At the r2SCAN + spin-orbit coupling + Boltzmann transport with a constant mean free path level, Ga2Ni4La3 (space group C2/m) (structure optimized with r2SCAN, axes chosen so that a > c > b) (remark: the same calculation in r2SCAN missed its lab check) shows an apparent Hall density at T = 295 K based on the magnitude of the average R_H of 4.09 ×10²² cm⁻³ and a Hall mobility at 295 K normalized to a 1 nm mean free path of 0.821 cm²/(V s).
According to LAK + Boltzmann transport with a constant mean free path, half-Heusler SnInLi (space group F-43m) (after r2SCAN structural relaxation) (remark: the same calculation in r2SCAN missed its lab check; its Fermi surface is small, so slight doping could change this greatly) has an apparent Hall density at T = 295 K based on the magnitude of the average R_H of 0.0328 ×10²² cm⁻³ and a Hall mobility at 295 K normalized to a 1 nm mean free path of 3.12 cm²/(V s).
According to r2SCAN + Boltzmann transport with a constant mean free path, TlCu2Se2 (space group I4/mmm) (r2SCAN structure) (remark: this method missed its lab check; so anisotropic that a polycrystal's value can lie far from the mean) has an apparent Hall density at T = 295 K based on the magnitude of the average R_H of 2.45 ×10²² cm⁻³ and a Hall mobility at 295 K normalized to a 1 nm mean free path of 1.12 cm²/(V s).
According to r2SCAN + spin-orbit coupling + Boltzmann transport with a constant mean free path, CdCu2Ca5 (space group I4/mcm) (after r2SCAN structural relaxation) (remark: the same calculation in r2SCAN missed its lab check) has an apparent Hall density at T = 295 K based on the magnitude of the average R_H of 11.5 ×10²² cm⁻³ and a Hall mobility at 295 K normalized to a 1 nm mean free path of 0.255 cm²/(V s).
At the PBEsol + Boltzmann transport with a constant mean free path level, Pd2BaAs2 (space group I4/mmm) (after r2SCAN structural relaxation) (remark: the same calculation in r2SCAN missed its lab check; so anisotropic that a polycrystal's value can lie far from the mean) shows an apparent Hall density at T = 295 K based on the magnitude of the average R_H of 20.6 ×10²² cm⁻³ and a Hall mobility at 295 K normalized to a 1 nm mean free path of 0.160 cm²/(V s).
At the r2SCAN + Boltzmann transport with a constant mean free path level, Ga3Pd7 (space group C2/m) (structure optimized with r2SCAN, axes chosen so that a > c > b) (remark: this method missed its lab check; the bands' parts of the mean Hall coefficient nearly cancel, so unequal scattering could change even its sign; so anisotropic that a polycrystal's value can lie far from the mean) shows an apparent Hall density at T = 295 K based on the magnitude of the average R_H of 13.0 ×10²² cm⁻³ and a Hall mobility at 295 K normalized to a 1 nm mean free path of 0.251 cm²/(V s).
At the LAK + Boltzmann transport with a constant mean free path level, hexagonal copper monoselenide (after r2SCAN structural relaxation) (remark: the same calculation in r2SCAN missed its lab check; so anisotropic that a polycrystal's value can lie far from the mean) shows an apparent Hall density at T = 295 K based on the magnitude of the average R_H of 1.09 ×10²² cm⁻³ and a Hall mobility at 295 K normalized to a 1 nm mean free path of 2.34 cm²/(V s).
At the PBEsol + Boltzmann transport with a constant mean free path level, W2NiB2 (space group Immm) (r2SCAN structure, axes a < b < c) (remark: the same calculation in r2SCAN missed its lab check) shows an apparent Hall density at T = 295 K based on the magnitude of the average R_H of 2.87 ×10²² cm⁻³ and a Hall mobility at 295 K normalized to a 1 nm mean free path of 1.26 cm²/(V s).
According to r2SCAN + Boltzmann transport with a constant mean free path, CsCl-type MgLa (after r2SCAN structural relaxation) (remark: this method missed its lab check) has an apparent Hall density at T = 295 K based on the magnitude of the average R_H of 6.91 ×10²² cm⁻³ and a Hall mobility at 295 K normalized to a 1 nm mean free path of 0.564 cm²/(V s).
According to LAK + Boltzmann transport with a constant mean free path, Au4Zr (space group Pnma) (r²SCAN meta-GGA geometry, axes labelled c, a, b from longest to shortest) (remark: the same calculation in r2SCAN missed its lab check) has an apparent Hall density at T = 295 K based on the magnitude of the average R_H of 3.73 ×10²² cm⁻³ and a Hall mobility at 295 K normalized to a 1 nm mean free path of 0.794 cm²/(V s).
At the r2SCAN + spin-orbit coupling + Boltzmann transport with a constant mean free path level, Ir3LaB2 (space group P6/mmm) (after r2SCAN structural relaxation) (remark: the same calculation in r2SCAN missed its lab check; so anisotropic that a polycrystal's value can lie far from the mean) shows an apparent Hall density at T = 295 K based on the magnitude of the average R_H of 1.70 ×10²² cm⁻³ and a Hall mobility at 295 K normalized to a 1 nm mean free path of 2.02 cm²/(V s).
According to r2SCAN + Boltzmann transport with a constant mean free path, fluorite-type CoSi2 (space group Fm-3m) (r2SCAN structure) (remark: this method missed its lab check) has an apparent Hall density at T = 295 K based on the magnitude of the average R_H of 2.80 ×10²² cm⁻³ and a Hall mobility at 295 K normalized to a 1 nm mean free path of 2.39 cm²/(V s).
At the HSE06 + Boltzmann transport with a constant mean free path level, TlHg3 (space group Pm-3m) (after r2SCAN structural relaxation) (remark: the same calculation in r2SCAN missed its lab check) shows an apparent Hall density at T = 295 K based on the magnitude of the average R_H of 1.03 ×10²² cm⁻³ and a Hall mobility at 295 K normalized to a 1 nm mean free path of 4.32 cm²/(V s).
At the r2SCAN + spin-orbit coupling + Boltzmann transport with a constant mean free path level, LaMgSi2 (space group I41/amd) (r2SCAN structure) (remark: the same calculation in r2SCAN missed its lab check; so anisotropic that a polycrystal's value can lie far from the mean) shows an apparent Hall density at T = 295 K based on the magnitude of the average R_H of 2.34 ×10²² cm⁻³ and a Hall mobility at 295 K normalized to a 1 nm mean free path of 0.802 cm²/(V s).
At the HSE06 + Boltzmann transport with a constant mean free path level, BaNiSn3 (space group I4mm) (r2SCAN structure) (remark: the same calculation in r2SCAN missed its lab check) shows an apparent Hall density at T = 295 K based on the magnitude of the average R_H of 5.11 ×10²² cm⁻³ and a Hall mobility at 295 K normalized to a 1 nm mean free path of 0.625 cm²/(V s).
At the LAK + Boltzmann transport with a constant mean free path level, SnPt5P (space group P4/mmm) (after r2SCAN structural relaxation) (remark: the same calculation in r2SCAN missed its lab check; the lattice has imaginary phonons at 295 K in one or more functionals) shows an apparent Hall density at T = 295 K based on the magnitude of the average R_H of 2.21 ×10²² cm⁻³ and a Hall mobility at 295 K normalized to a 1 nm mean free path of 1.70 cm²/(V s).
At the HSE06 + Boltzmann transport with a constant mean free path level, Y5Ge3 (space group P6_3/mcm) (after r2SCAN structural relaxation) (remark: the same calculation in r2SCAN missed its lab check) shows an apparent Hall density at T = 295 K based on the magnitude of the average R_H of 0.417 ×10²² cm⁻³ and a Hall mobility at 295 K normalized to a 1 nm mean free path of 3.45 cm²/(V s).
At the HSE06 + Boltzmann transport with a constant mean free path level, Al7Cu2Ca3 (space group R-3m) (after r2SCAN structural relaxation) (remark: the same calculation in r2SCAN missed its lab check) shows an apparent Hall density at T = 295 K based on the magnitude of the average R_H of 4.52 ×10²² cm⁻³ and a Hall mobility at 295 K normalized to a 1 nm mean free path of 0.874 cm²/(V s).
According to r2SCAN + Boltzmann transport with a constant mean free path, Zr5AlSn3 (space group P63/mcm) (r2SCAN structure) (remark: this method missed its lab check; the bands' parts of the mean Hall coefficient nearly cancel, so unequal scattering could change even its sign; so anisotropic that a polycrystal's value can lie far from the mean) has an apparent Hall density at T = 295 K based on the magnitude of the average R_H of 7.76 ×10²² cm⁻³ and a Hall mobility at 295 K normalized to a 1 nm mean free path of 0.367 cm²/(V s).
At the HSE06 + Boltzmann transport with a constant mean free path level, WY3B7 (space group Cmcm) (r2SCAN-relaxed structure, a < c < b) (remark: the same calculation in r2SCAN missed its lab check) shows an apparent Hall density at T = 295 K based on the magnitude of the average R_H of 0.163 ×10²² cm⁻³ and a Hall mobility at 295 K normalized to a 1 nm mean free path of 4.91 cm²/(V s).
At the r2SCAN + spin-orbit coupling + Boltzmann transport with a constant mean free path level, thallium metal (space group Im-3m) (after r2SCAN structural relaxation) (remark: the same calculation in r2SCAN missed its lab check; the lattice has imaginary phonons at 295 K in one or more functionals) shows an apparent Hall density at T = 295 K based on the magnitude of the average R_H of 7.27 ×10²² cm⁻³ and a Hall mobility at 295 K normalized to a 1 nm mean free path of 0.818 cm²/(V s).
At the HSE06 + Boltzmann transport with a constant mean free path level, In5IrLa (space group P4/mmm) (after r2SCAN structural relaxation) (remark: the same calculation in r2SCAN missed its lab check) shows an apparent Hall density at T = 295 K based on the magnitude of the average R_H of 6.58 ×10²² cm⁻³ and a Hall mobility at 295 K normalized to a 1 nm mean free path of 0.494 cm²/(V s).
According to r2SCAN + Boltzmann transport with a constant mean free path, Li7Ge2 (space group Cmmm) (geometry optimized at the r²SCAN level, axis convention c < a < b) (remark: this method missed its lab check; so anisotropic that a polycrystal's value can lie far from the mean) has an apparent Hall density at T = 295 K based on the magnitude of the average R_H of 2.23 ×10²² cm⁻³ and a Hall mobility at 295 K normalized to a 1 nm mean free path of 0.567 cm²/(V s).
According to r2SCAN + spin-orbit coupling + Boltzmann transport with a constant mean free path, BaIr2B2 (space group I4/mmm) (r2SCAN structure) (remark: the same calculation in r2SCAN missed its lab check) has an apparent Hall density at T = 295 K based on the magnitude of the average R_H of 4.20 ×10²² cm⁻³ and a Hall mobility at 295 K normalized to a 1 nm mean free path of 0.521 cm²/(V s).
At the PBEsol + Boltzmann transport with a constant mean free path level, Cu2Sc (space group I4/mmm) (after r2SCAN structural relaxation) (remark: the same calculation in r2SCAN missed its lab check) shows an apparent Hall density at T = 295 K based on the magnitude of the average R_H of 10.6 ×10²² cm⁻³ and a Hall mobility at 295 K normalized to a 1 nm mean free path of 0.434 cm²/(V s).
At the HSE06 + Boltzmann transport with a constant mean free path level, monoclinic Pt2LaGe2 (space group P2_1/c) (structure optimized with r2SCAN, axes chosen so that a > c > b) (remark: the same calculation in r2SCAN missed its lab check; so anisotropic that a polycrystal's value can lie far from the mean) shows an apparent Hall density at T = 295 K based on the magnitude of the average R_H of 9.71 ×10²² cm⁻³ and a Hall mobility at 295 K normalized to a 1 nm mean free path of 0.300 cm²/(V s).
At the HSE06 + Boltzmann transport with a constant mean free path level, filled skutterudite Pt4BaGe12 (after r2SCAN structural relaxation) (remark: the same calculation in r2SCAN missed its lab check) shows an apparent Hall density at T = 295 K based on the magnitude of the average R_H of 1.04 ×10²² cm⁻³ and a Hall mobility at 295 K normalized to a 1 nm mean free path of 3.05 cm²/(V s).
At the LAK + Boltzmann transport with a constant mean free path level, Ti3LiS6 (space group P-3m1) (after r2SCAN structural relaxation) (remark: the same calculation in r2SCAN missed its lab check; without dispersion, so weakly bound layers or chains may lie too far apart; so anisotropic that a polycrystal's value can lie far from the mean; numerically unsure, as it hardly conducts in one direction) shows an apparent Hall density at T = 295 K based on the magnitude of the average R_H of 0.760 ×10²² cm⁻³.
At the r2SCAN + spin-orbit coupling + Boltzmann transport with a constant mean free path level, rock-salt LaSb (space group Fm-3m) (r2SCAN structure) (remark: the same calculation in r2SCAN missed its lab check; without dispersion, so weakly bound layers or chains may lie too far apart; its Fermi surface is small, so slight doping could change this greatly) shows an apparent Hall density at T = 295 K based on the magnitude of the average R_H of 0.0829 ×10²² cm⁻³ and a Hall mobility at 295 K normalized to a 1 nm mean free path of 4.08 cm²/(V s).
At the r2SCAN + Boltzmann transport with a constant mean free path level, zirconium carbosulfide MAX phase (after r2SCAN structural relaxation) (remark: this method missed its lab check; so anisotropic that a polycrystal's value can lie far from the mean) shows an apparent Hall density at T = 295 K based on the magnitude of the average R_H of 0.347 ×10²² cm⁻³ and a Hall mobility at 295 K normalized to a 1 nm mean free path of 6.15 cm²/(V s).
According to LAK + Boltzmann transport with a constant mean free path, beta-lithium aluminide (after r2SCAN structural relaxation) (remark: the same calculation in r2SCAN missed its lab check; the mean Hall coefficient's sign depends on the scattering that is assumed) has an apparent Hall density at T = 295 K based on the magnitude of the average R_H of 5.06 ×10²² cm⁻³ and a Hall mobility at 295 K normalized to a 1 nm mean free path of 0.230 cm²/(V s).
According to r2SCAN + spin-orbit coupling + Boltzmann transport with a constant mean free path, CdTi2C (space group P6_3/mmc) (after r2SCAN structural relaxation) (remark: the same calculation in r2SCAN missed its lab check; so anisotropic that a polycrystal's value can lie far from the mean) has an apparent Hall density at T = 295 K based on the magnitude of the average R_H of 1.40 ×10²² cm⁻³ and a Hall mobility at 295 K normalized to a 1 nm mean free path of 3.11 cm²/(V s).